With DFT-PBEsol, we obtain for BaSrNbTiO6 in No. 123 (2 + 2 superlattice) a formation energy of -3.1 eV/atom.
Calculations on MnFeCo2 in No. 71 with DFT-PBE yield a volume of 12 Å³/atom.